DFT results

WCr2P3 (P-6m2); PBEsol; density of states within about 0.2 eV of the Fermi energy 0.554 states/eV per atom
PtNiSi₂ (Pmn2₁); PBE; density of states within about 0.2 eV of the Fermi energy 0.290 states/eV per atom
PtSeTe (P3m1), (112̄0)-oriented surface, 7.8 Å thick film; LDA; density of states within about 0.2 eV of the Fermi energy 0.675 states/eV per atom
CoFe, (110)-oriented film, approx. thickness 10 Å, Pt instead of the outermost Fe; PBE; density of states within about 0.2 eV of the Fermi energy 0.890 states/eV per atom; spin polarization ratio near the Fermi energy -56.45 %; maximum site-projected spin moment 2.759 Bohr magnetons